DFT results

Formula, Symmetry, Case, Method, Remark, Result
MgZn7O8, P3m1, "ε_biax = +3% in the (0001) plane, all other strains zero", PBEsol, -, strain-induced change in total energy 19.98 meV atom⁻¹; average in-plane stress (tensile positive) 8.517 GPa
SnHgS2, P3m1, +0.5% uniaxial strain along [11-20], r2SCAN+SOC, doubtful: it relaxed to a cell whose proportions differ from the given one's by over 8%, strain-induced change in total energy 0.161 meV atom⁻¹; applied uniaxial stress (σ > 0 for tension) 0.375 GPa
BN, F-43m, +0.75% shear strain between [110] and [001], GFN1-xTB (tight binding), -, strain-induced change in total energy 0.443 meV atom⁻¹; τ 3.249 GPa
ceria (cerium(IV) oxide), -, uniaxially strained by -0.75% along [001], PBEsol, -, strain-induced change in total energy 0.807 meV atom⁻¹; applied uniaxial stress (σ > 0 for tension) -2.314 GPa
Mg2HfZrN4, P2/m, +1.2% equibiaxial strain in (010), PET-OMat-S (machine-learned potential), -, strain-induced change in total energy 4.094 meV atom⁻¹; average in-plane stress (tensile positive) 4.693 GPa
In3GaSe4, R3m, uniaxially strained by +1.6% along [11-20], r2SCAN+D3(BJ), -, strain-induced change in total energy 1.421 meV atom⁻¹; applied uniaxial stress (σ > 0 for tension) 1.000 GPa
10H-zinc(II) sulfide, -, "ε_biax = +1.5% in the (11-20) plane, all other strains zero", r²SCAN, -, strain-induced change in total energy 4.887 meV atom⁻¹; average in-plane stress (tensile positive) 2.591 GPa
La2PdCuGe2, P-6m2, "+2.4% [1-100] uniaxial strain, lateral dimensions fixed", SevenNet-0 (machine-learned potential), -, strain-induced change in total energy 4.780 meV atom⁻¹; applied uniaxial stress (σ > 0 for tension) 2.766 GPa